DFT results

DFT (r2SCAN) predicts that monoclinic Mg2HfZrN4 [P2/m, monoclinic] (under biaxial strain of +3.6% in the (010) plane) has an E_strain of 38.36 meV/atom and an average in-plane normal stress (+ tensile, − compressive) of 14.47 GPa. SevenNet-0 (machine-learned potential) gives orthorhombic LaTaO4 (+2% uniaxial strain parallel to [010]) an E_strain of 1.596 meV/atom and a uniaxial tensile stress (negative in compression) of 1.802 GPa. hybrid DFT (HSE06) gives pyrite-type PtSb2 [Pa-3] (-1.5% biaxial strain in the (001) plane) an E_strain of 9.556 meV/atom and an average in-plane normal stress (+ tensile, − compressive) of -4.666 GPa. DFT (PBEsol) gives rhombohedral Rh4Bi4Se3S [R3, rhombohedral] (+1.6% uniaxial strain parallel to [11-20]) an E_strain of 2.314 meV/atom and a uniaxial tensile stress (negative in compression) of 2.283 GPa. revTPSS predicts that zircon-type BiVO4 (under biaxial strain of +1.6% in the (001) plane) has an E_strain of 3.624 meV/atom and an average in-plane normal stress (+ tensile, − compressive) of 2.744 GPa. PET-OMat-S (machine-learned potential) predicts that L12 Ni3Ge [Pm-3m] (-0.8% uniaxial strain along [111]) has an E_strain of 0.610 meV/atom and a uniaxial tensile stress (negative in compression) of -2.187 GPa. DFT (PBEsol) gives GaSb (sheared by +1.2% between the [001] and [110] axes) an E_strain of 0.419 meV/atom and a shearing stress (τ) of 0.428 GPa. DFT (LDA) predicts that cubic TiMnRhGe [F-43m, cubic] (+1.6% (001) biaxial strain, out-of-plane dimension fixed) has an E_strain of 10.81 meV/atom and an average in-plane normal stress (+ tensile, − compressive) of 8.300 GPa. DFT (PBEsol) predicts that NbSbP2O10 [P4mm] (-1.6% biaxial strain in the (001) plane) has an E_strain of 7.191 meV/atom and an average in-plane normal stress (+ tensile, − compressive) of -6.253 GPa. DFT (PBEsol) gives monoclinic MgSbSe2I [C2/m, monoclinic] (+0.8% uniaxial strain parallel to [100]) an E_strain of 0.218 meV/atom and a uniaxial tensile stress (negative in compression) of 0.327 GPa. BLYP+D3(BJ)-ATM gives cubic BeZn3Te4 [P-43m, cubic] (+3% (001) biaxial strain, out-of-plane dimension fixed) an E_strain of 15.99 meV/atom and an average in-plane normal stress (+ tensile, − compressive) of 3.023 GPa. DFT (r2SCAN) predicts that monoclinic ordered Si0.5Sn0.25Ge0.25 [Cc, monoclinic] (+2% [001] uniaxial strain, lateral dimensions fixed) has an E_strain of 4.350 meV/atom and a uniaxial tensile stress (negative in compression) of 2.865 GPa.